Within PBE, orthorhombic ordered Sn0.5Si0.5O2 (No. 47) is found to have a hole mass (harmonic mean over directions) of 1.724 m_e. SiGe (Pmm2) (+2.4% biaxial strain in the (001) plane) was studied in PET-OMat-S (machine-learned potential), where its energy relative to the unstrained cell equals 10.26 meV/atom and its mean in-plane stress, positive in tension equals 3.044 GPa. orthorhombic Sr2SbNbO6 (No. 25) was studied in PBEsol (remark: doubtful), where its hole mass (harmonic mean over directions) equals 0.800 m_e. hexagonal indium gallium aluminum oxide In2GaAlO6 (No. 187) was studied in PBE, where its computed band gap equals 1.5 eV.